First-principles data

A Zn atom (bonded to 4 O; to 5 O without the defect; 2.54 Å from the defect) at an O vacancy holding one H (charge +1; as H on metal; the missing O was bonded to 2 In, 1 Ga and 1 Zn; nearest metals In at 2.0 Å, In at 2.2 Å, Zn at 2.5 Å, Ga at 2.8 Å and Zn at 3.6 Å) in amorphous indium gallium zinc oxide with an atomic ratio of In:Ga:Zn = 5:1:3 was studied in HSE06 on r2SCAN geometries (remark: such values missed their lab check; a learned potential made the glass; the structure isn't a minimum in HSE06), where its quadrupole coupling C_Q of ⁶⁷Zn equals -21.1 MHz.